hydroxylated α-cristobalite SiO$_2$(101) (single silanols, 4.9 OH/nm²), loss peak (mostly the antisymmetric N-C stretch of CH3 bonded to N) in the infrared difference spectrum (after less before, reacting groups only, field normal to the surface, 20 cm-1 line width) of the step O-Mo(NMe2)3* → O-MoH(NMe2)2* + MeN=CH2 (earlier: Mo(NMe2)4 binds at O-H and loses NMe2 as HNMe2), cell area 1.6 nm²; r2SCAN+rVV10 (remark: such values missed their lab check in r2SCAN+rVV10; the product may have lower forms); harmonic wavenumber: 1163 cm-1